First-principles data

Bi₄PO₄Cl (space group C2/m), (010)-oriented surface, 3.8 Å film; PBEsol; surface energy per unit area: 0.47 J m⁻²
WGeSi (space group C2/m), (001)-oriented surface, 6.1 Å film; PET-OMAD-S (machine-learned potential); surface energy per unit area: 1.61 J m⁻²